* a single S adatom on Cu(110): transition-state theory on r2SCAN+rVV10 (remark: this method missed its lab check on barriers) hopping rate per path in the easiest direction at 25 °C 400000 s⁻¹, hopping rate per path in the easiest direction at 100 °C 9.7e+06 s⁻¹, hopping rate per path in the easiest direction at 250 °C 3.6e+08 s⁻¹, hopping rate per path in the easiest direction at 400 °C 2.7e+09 s⁻¹
* CH3O on Mo(110) in the presence of preadsorbed acac (2.3 ligands/nm²), 1.75 nm² cell, acac: acetylacetonate: optB88-vdW//rev-vdW-DF2 (remark: the same calculation in rev-vdW-DF2 missed its lab check on clean surfaces; the layer has a lower arrangement that the search missed) ΔE_form with CH4, H2O and H2 gases as the energy reference -0.32 eV
* reaction SiHCl3* → SiHCl2* + Cl* on Si-terminated MnP-type RhSi(011) (axes b < a < c) precovered with 3.8 CH2CHCH2 per nm², surface cell area 1.58 nm²: rev-vdW-DF2 (remark: this method missed its lab check on clean surfaces' barriers; the layer has a lower arrangement that the search missed; the layer rearranges into a higher form than its reference, and a lower one may exist; the saddle is mainly another motion than the bond's breaking; further bonds break past the saddle) intrinsic activation energy of the surface step, from the adsorbed reactant 0.61 eV
* monoclinic HfO2 (P21/c), La on Hf's site next to Nb on Hf's site, charge +2, spin 1, about C1 symmetry, nucleus: O with 1 O at 2.09 Å and 4 Hf at 2.20 to 2.51 Å, 8.06 Å from the atom with the most spin: r2SCAN on HSE06 geometries e²qQ/h for ¹⁷O -6.80 MHz, Voronoi spin population of the atom 0.454 electrons